formula & symmetry & case & functional & remark & result \\
\hline
Ba$_3$(AsO$_4$)$_2$ & R-3m & holes & r2SCAN + SOC & - & thermoelectric power (TEP) at 900 K with doping of 1e+18 per cubic centimetre 848 uV/K; thermoelectric power (TEP) at 900 K with doping of 1e+19 per cubic centimetre 650 uV/K; thermoelectric power (TEP) at 900 K with doping of 1e+20 per cubic centimetre 452 uV/K; thermoelectric power (TEP) at 900 K with doping of 1e+21 per cubic centimetre 255 uV/K \\
Ca$_2$InVO$_6$ & P2$_1$/c & holes & HSE06 + SOC & - & thermoelectric power (TEP) at 900 K with doping of 1e+18 per cubic centimetre 878 uV/K; thermoelectric power (TEP) at 900 K with doping of 1e+19 per cubic centimetre 680 uV/K; thermoelectric power (TEP) at 900 K with doping of 1e+20 per cubic centimetre 481 uV/K; thermoelectric power (TEP) at 900 K with doping of 1e+21 per cubic centimetre 284 uV/K \\
CdGa4P4S & R3m & holes & HSE06 + SOC & - & thermoelectric power (TEP) at 900 K with doping of 1e+18 per cubic centimetre 642 uV/K; thermoelectric power (TEP) at 900 K with doping of 1e+19 per cubic centimetre 444 uV/K; thermoelectric power (TEP) at 900 K with doping of 1e+20 per cubic centimetre 253 uV/K; thermoelectric power (TEP) at 900 K with doping of 1e+21 per cubic centimetre 109 uV/K \\
Cu$_2$ZnSnS$_4$ & P-42c & electrons as charge carriers & HSE06 + SOC & - & thermoelectric power (TEP) at 900 K with doping of 1e+18 per cubic centimetre -440 uV/K; thermoelectric power (TEP) at 900 K with doping of 1e+19 per cubic centimetre -252 uV/K; thermoelectric power (TEP) at 900 K with doping of 1e+20 per cubic centimetre -124 uV/K \\
PON & Cc & holes & HSE06 + SOC & - & thermoelectric power (TEP) at 900 K with doping of 1e+18 per cubic centimetre 761 uV/K; thermoelectric power (TEP) at 900 K with doping of 1e+19 per cubic centimetre 562 uV/K; thermoelectric power (TEP) at 900 K with doping of 1e+20 per cubic centimetre 367 uV/K; thermoelectric power (TEP) at 900 K with doping of 1e+21 per cubic centimetre 188 uV/K \\
Cu$_2$InAlSe$_4$ & I-42m & holes & HSE06 + SOC & - & thermoelectric power (TEP) at 900 K with doping of 1e+18 per cubic centimetre 708 uV/K; thermoelectric power (TEP) at 900 K with doping of 1e+19 per cubic centimetre 515 uV/K; thermoelectric power (TEP) at 900 K with doping of 1e+20 per cubic centimetre 322 uV/K; thermoelectric power (TEP) at 900 K with doping of 1e+21 per cubic centimetre 157 uV/K \\
kesterite AgCuZnSnSe$_4$ & - & holes & r2SCAN + SOC & The undoped crystal's own electrons and holes change the coefficient by 10 μV/K or more up to 10¹⁸ per cm³ at 300 K, up to 10¹⁹ at 600 K and up to 10²⁰ at 900 K, and the second set's often at heavier doping and lower temperature too. Those values, of which some even have their sign reversed, hang on the gap, and on giving electrons and holes the same relaxation time. r2SCAN usually makes a gap too narrow. HSE06 gives these bands a gap of 0.75 eV & thermoelectric power (TEP) at 900 K with doping of 1e+18 per cubic centimetre -82 uV/K; thermoelectric power (TEP) at 900 K with doping of 1e+19 per cubic centimetre -16 uV/K; thermoelectric power (TEP) at 900 K with doping of 1e+20 per cubic centimetre 269 uV/K; thermoelectric power (TEP) at 900 K with doping of 1e+21 per cubic centimetre 157 uV/K \\
Ta$_3$Ga$_2$ & P4/mbm & electrons as charge carriers & HSE06 + SOC & - & thermoelectric power (TEP) at 900 K with doping of 1e+18 per cubic centimetre 21 uV/K; thermoelectric power (TEP) at 900 K with doping of 1e+19 per cubic centimetre 21 uV/K; thermoelectric power (TEP) at 900 K with doping of 1e+20 per cubic centimetre 21 uV/K; thermoelectric power (TEP) at 900 K with doping of 1e+21 per cubic centimetre 22 uV/K \\
Rb2TeSe4 & C2/m & electrons & r2SCAN + SOC & The undoped crystal's own electrons and holes change the coefficient by 10 μV/K or more up to 10¹⁸ per cm³ at 900 K, and the second set's often at heavier doping and lower temperature too. Those values hang on the gap, and on giving electrons and holes the same relaxation time. r2SCAN usually makes a gap too narrow. HSE06 gives these bands a gap of 1.62 eV & thermoelectric power (TEP) at 900 K with doping of 1e+18 per cubic centimetre -646 uV/K; thermoelectric power (TEP) at 900 K with doping of 1e+19 per cubic centimetre -494 uV/K; thermoelectric power (TEP) at 900 K with doping of 1e+20 per cubic centimetre -300 uV/K; thermoelectric power (TEP) at 900 K with doping of 1e+21 per cubic centimetre -127 uV/K \\
Y4Al4O11 & P1 & holes & r2SCAN + SOC & - & thermoelectric power (TEP) at 900 K with doping of 1e+18 per cubic centimetre 675 uV/K; thermoelectric power (TEP) at 900 K with doping of 1e+19 per cubic centimetre 477 uV/K; thermoelectric power (TEP) at 900 K with doping of 1e+20 per cubic centimetre 279 uV/K; thermoelectric power (TEP) at 900 K with doping of 1e+21 per cubic centimetre 92 uV/K \\
Ba2TiSi2O8 & P4bm & holes & HSE06 + SOC & - & thermoelectric power (TEP) at 900 K with doping of 1e+18 per cubic centimetre 828 uV/K; thermoelectric power (TEP) at 900 K with doping of 1e+19 per cubic centimetre 630 uV/K; thermoelectric power (TEP) at 900 K with doping of 1e+20 per cubic centimetre 431 uV/K; thermoelectric power (TEP) at 900 K with doping of 1e+21 per cubic centimetre 232 uV/K \\
huntite-type HoAl$_3$(BO$_3$)$_4$ & - & holes & DFT-HSE06 & The holes are so heavy that they may hop rather than move in bands, which the calculation assumes & thermoelectric power (TEP) at 900 K with doping of 1e+18 per cubic centimetre 968 uV/K; thermoelectric power (TEP) at 900 K with doping of 1e+19 per cubic centimetre 769 uV/K; thermoelectric power (TEP) at 900 K with doping of 1e+20 per cubic centimetre 571 uV/K; thermoelectric power (TEP) at 900 K with doping of 1e+21 per cubic centimetre 373 uV/K \\
LaY$_2$ScSe$_6$ & R3 & holes & HSE06 + SOC & - & thermoelectric power (TEP) at 900 K with doping of 1e+18 per cubic centimetre 685 uV/K; thermoelectric power (TEP) at 900 K with doping of 1e+19 per cubic centimetre 488 uV/K; thermoelectric power (TEP) at 900 K with doping of 1e+20 per cubic centimetre 297 uV/K; thermoelectric power (TEP) at 900 K with doping of 1e+21 per cubic centimetre 137 uV/K \\
CsReF$_8$ & P4/nmm & holes & r2SCAN + SOC & The holes are so heavy that they may hop rather than move in bands, which the calculation assumes & thermoelectric power (TEP) at 900 K with doping of 1e+18 per cubic centimetre 839 uV/K; thermoelectric power (TEP) at 900 K with doping of 1e+19 per cubic centimetre 641 uV/K; thermoelectric power (TEP) at 900 K with doping of 1e+20 per cubic centimetre 442 uV/K; thermoelectric power (TEP) at 900 K with doping of 1e+21 per cubic centimetre 240 uV/K \\
HfZrTiNi$_3$PdAs$_4$ & Pm & holes & r2SCAN + SOC & The undoped crystal's own electrons and holes change the coefficient by 10 μV/K or more up to 10²⁰ per cm³ at 300 K, up to 10²¹ at 600 K and up to 10²¹ at 900 K, and the second set's often at heavier doping and lower temperature too. Those values, of which some even have their sign reversed, hang on the overlap, and on giving electrons and holes the same relaxation time. r2SCAN can close a real gap. HSE06 gives these bands no gap & thermoelectric power (TEP) at 900 K with doping of 1e+18 per cubic centimetre -13 uV/K; thermoelectric power (TEP) at 900 K with doping of 1e+19 per cubic centimetre -13 uV/K; thermoelectric power (TEP) at 900 K with doping of 1e+20 per cubic centimetre -8 uV/K; thermoelectric power (TEP) at 900 K with doping of 1e+21 per cubic centimetre 24 uV/K \\
W$_7$MoSe$_{16}$ & P-6m2 & electrons as charge carriers & r2SCAN + SOC & The undoped crystal's own electrons and holes change the coefficient by 10 μV/K or more up to 10¹⁸ per cm³ at 900 K, and the second set's often at heavier doping and lower temperature too. Those values hang on the gap, and on giving electrons and holes the same relaxation time. r2SCAN usually makes a gap too narrow. HSE06 gives these bands a gap of 1.40 eV & thermoelectric power (TEP) at 900 K with doping of 1e+18 per cubic centimetre -635 uV/K; thermoelectric power (TEP) at 900 K with doping of 1e+19 per cubic centimetre -527 uV/K; thermoelectric power (TEP) at 900 K with doping of 1e+20 per cubic centimetre -332 uV/K; thermoelectric power (TEP) at 900 K with doping of 1e+21 per cubic centimetre -153 uV/K \\